compound & symmetry & method & remark & result \\
\hline
Co₂Hf₂NbN₅ & Cmc2₁, #36 & DFT-r2SCAN & - & volume 11 Å³ per atom \\
CsRuO₄(O₂)Cl & P1, #1 & DFT-r2SCAN & - & density 3.32 g/cm³; energy above competing phases 43 meV/atom; cohesive energy 3.68 eV/atom \\
CuPt₂ScO₆ & P1̄, #2 & DFT-r2SCAN & the magnetic order is undecided & magnetic moment 0.1 μB per atom \\
MnAlO₃ & Pnma, #62 & DFT-r2SCAN & - & gain of a spin spiral over the lowest collinear order 0.8 meV per magnetic atom; twist of the spin spiral 446 ° per nm; period of the spin spiral 8 Å; angle from collinear of the spiral's nearest spins that turn 70 ° \\
Fe2TiGa & I4/mmm & DFT-r2SCAN & - & density 7.16 g/cm³; energy above competing phases 89 meV/atom; cohesive energy 4.41 eV/atom; states at Fermi level 0.63 per eV per atom \\
Cu₂AuGe & Pmma, #51 & DFT-r2SCAN & - & formation energy 0.0 eV per atom \\
wurtzite magnesium selenide & P6₃mc, #186 & diffusion Monte Carlo on cohesion (with LDA's fixed nodes, against r2SCAN) & - & correction by diffusion Monte Carlo to the cohesive energy -0.03 eV per atom \\
Rb₂Li₁₀Ca₇B₄₈F₁₂ & P4/mmm, #123 & r2SCAN+rVV10 & - & volume 10 Å³ per atom \\
Ag₂HfSiO₅ & Pna2₁, #33 & r2SCAN+rVV10 & - & density 7.06 g/cm³; energy above competing phases 64 meV/atom; cohesive energy 5.89 eV/atom \\
Mg₃NbO₅ & P1, #1 & DFT-r2SCAN & - & density 4.33 g/cm³; energy above competing phases 41 meV/atom; cohesive energy 5.76 eV/atom \\
InVO₄ (indium vanadate) & P2₁/m, #11 & a fit to the RPA's screening (on r2SCAN's bands) & - & inverse range of the screening 1.46 Å⁻¹ \\
Sr₄S₃ & P3̄m1, #164 & DFT-r2SCAN & - & volume 32 Å³ per atom \\
Ti₂Fe₄GeSb & P4/mmm, #123 & DFT-r2SCAN & - & volume 13 Å³ per atom \\
Mo₈O₂₁ & C2, #5 & DFT-HSE06 & - & computed least direct gap 0.99 eV; density 4.23 g/cm³ \\
BaTi3Ga5 & P21/m & DFT-r2SCAN & - & volume 20 Å³ per atom \\
AlSi₆ & I4₁/amd, #141 & DFT-r2SCAN & - & computed band gap 0.0 eV \\